PBE+D3(BJ) gives hexagonal InAlO3 (#194) a computed E_g^dir of 2.716 eV. HSE06@PBE gives trigonal GeY2Sb2Te7 (#156) ((0001)-plane biaxial strain: +1.5%) a computed E_g^dir of 0.779 eV. PBE0 gives trigonal Ge3Si5 (#156) (strained +5.4% in shear between [1-100] and [11-20]) (remark: doubtful: the step to a band edge, which was taken from another method's bands, may not hold here) a computed E_g^dir of 1.180 eV. r²SCAN predicts that tetragonal Cs2MgH2F2 (#139) (-1.5% uniaxial strain parallel to [001]) has a computed E_g^dir of 4.336 eV.